Simulation summary

- 2H-silicon carbide (space group No. 186), -1.6% uniaxial deformation along [1$\bar{1}$00]: PET-OMat-S (machine-learned potential) E(ε) − E(0) 3.944 meV atom⁻¹, longitudinal stress in uniaxial tension (+) or compression (−) -7.553 GPa
- Zn$_{2}$STe (space group No. 156), (11$\bar{2}$0) plane strained biaxially by +2.4%, remaining dimensions unchanged: r²SCAN (remark: without LO-TO splitting) highest optical phonon frequency at Γ 309 cm-1